Calculated properties

AM05 gives ZrMoSi2C4 in P3m1 (P3m1 order with 40% unlike pairs) a calculated bandgap of 0.00 eV.